DFT results

compound; symmetry; functional; shear modulus of elasticity [GPa]; elastic modulus (E) [GPa]
Y₃BiO; Pm-3m; r²SCAN+rVV10; 6; 17